## 4H-carborundum (P63mc, #186), Sc-on-Si substitution adjacent to a vanadium-on-Si substitution, 4H polytype, charge -1, spin 1/2, on the quasi-cubic site of Si and the quasi-cubic site of Si, about C1 symmetry, nucleus: Si with 4 C at 1.82 to 1.89 Å, 3.14 Å from the atom with the most spin
r²SCAN on HSE06 geometries results
net spin on the atom (in its Voronoi cell): 0.012 electrons

## OH-covered monoclinic HfO2(-111) (2.3 terminal OH nm⁻², 2.3 bridging OH nm⁻²), band of the torsion of OH bonded to Hf (mixed with the motion of the slab's own bonds; one mode per cell) at the reacting site before the step O-H* + MoOCl4 → O-MoOCl3* + HCl, cell covering 1.3 square nanometres
GGA-PBEsol results
remark: not checked against measurements; other bonds also changed, which the equation doesn't show; less sure, as it couples to atoms that were held
infrared intensity (per cell, field normal to the surface): 29 km/mol

## alpha-gallium(III) nitride, Mn(Ga)-N(i), charge -1, spin 2, about Cs symmetry, nucleus: Ga with 4 N at 1.89 to 1.96 Å, 3.21 Å from the atom with the most spin, mean of 2 alike
DD-PBE0 on HSE06 geometries results
quadrupole coupling eQVzz/h of ⁶⁹Ga: -14.1 MHz
net spin on the atom (in its Voronoi cell): 0.008 electrons

## β-Si3N4(0001) with 6.0 NH2 and 6.0 NH per nm², etch step (*N)2(*NH)SiCl + Cl2(g) → (*N)(*NH)SiCl2 + *NCl (Cl2 breaking the Si-N back bond (to *N)), 1.50 nm² cell
HSE06-D3(BJ)//r²SCAN+rVV10 results
remark: r2SCAN+rVV10 missed its lab check on barriers; a lower path may exist
activation barrier (from the adsorbed state): 3.63 eV
transition-state energy (relative to the separated reactants): 3.07 eV
reverse barrier (from an intermediate): 0.77 eV
overall barrier (largest rise from any state to a later one): 3.63 eV

## MoSi2 (I4/mmm), S trapped at a vacancy of Mo, S next to 5 Si, including the vacancy's formation, S taken from S2 gas, removed Mo referred to the pure element
PBEsol on rescaled r²SCAN geometries results
remark: not checked against measurements; vacancy energies converge slowly with the cell's size in this crystal
solution energy (without zero-point energy): 4.38 eV
solution energy (with zero-point energy from r2SCAN): 4.41 eV

## interstitial H near the interface of orthorhombic Hf0.5Zr0.5O2(100) on amorphous Al2O3, 3.6 Å into the amorphous Al2O3 from interface 1, bonded to 1 O at charge +1, bonded to 2 Al at charge -1, Fermi level at the VBM of orthorhombic Hf0.5Zr0.5O2, against H2 molecules
r²SCAN results
remark: one site in one model; includes a wider rearrangement of the stack; not checked against measurements
formation energy (charge +1): -2.25 eV

## cubic gallium(III) antimonide, vacant Sb lattice site, defects of charge +1, ignoring scattering from mobile carriers
r²SCAN + T-matrix and Boltzmann transport results
remark: this method missed its lab check on dopants that give free carriers; the defect's scattering is probably a little low; a lower structure may have been missed; this charge state may not be the stable one
threshold defect concentration (lowering the lattice thermal conductivity at 300 K by 10%): 1.3e+18 cm⁻³
threshold defect concentration (lowering the lattice thermal conductivity at 300 K by 50%): 2.2e+19 cm⁻³

## reaction Co(iPr-amd)2* → Co(iPr-amd)* + iPr-amd* on Co/Si-terminated CoSi(100) precovered with 14.1 Si per nm², 1.56 nm² cell, iPr-amd: N,N'-diisopropylacetamidinate
harmonic transition-state theory on optB88-vdW//rev-vdW-DF2 results
remark: the same calculation in rev-vdW-DF2 missed its lab check on clean surfaces' barriers; the barrier may be far too high, as the path may not begin at the reactant's lowest pose; the path may rise further; only an estimate, as no saddle converged; may be too fast, as any rise to the separated fragments isn't counted
log10 of the forward rate constant in s⁻¹ (200 °C): 6.5
log10 of the forward rate constant in s⁻¹ (300 °C): 7.6
log10 of the forward rate constant in s⁻¹ (400 °C): 8.4
log10 of the reaction probability per collision from the gas (300 °C): 0.0

## Ga-Zn-O in the amorphous phase (Ga:Zn at. ratio 5:1), O atom (bonded to 3 Ga at 1.83 to 1.89 Å) (the higher in coupling of 2 such), defect-free quenched configuration #8
HSE06 on r²SCAN geometries results
remark: such values missed their lab check; a learned potential made the glass
quadrupole coupling C_Q of ¹⁷O: 6.81 MHz

## clean Ru(0001) surface, band of the antisymmetric C-H stretch of CH3 bonded to Si (2 modes per cell) at the reacting site before the step SiMe3* → SiMe2* + Me* (earlier: SiMe3(NMe2) dissociates at its bond to NMe2), cell covering 1.0 square nanometres
r²SCAN+rVV10 results
remark: such values missed their lab check in r2SCAN+rVV10
harmonic wavenumber of the band's lowest mode: 3079 cm-1
harmonic wavenumber of the band's highest mode: 3106 cm-1

## an extra Mo atom in amorphous MgSiO3, charge +2, mean over cells' lowest sites
r²SCAN results
remark: a learned potential made the glass
Bader charge of Mo: 1.44 e
net spin moment: 4 μB

## gas-phase dissociative electron attachment e⁻ + GeCl2(OEt) → GeCl(OEt)⁻ + Cl
CCSD(T)//ωB97X-D3(BJ) results
remark: not checked against measurements
thermochemical threshold energy at 0 K: 1.00 eV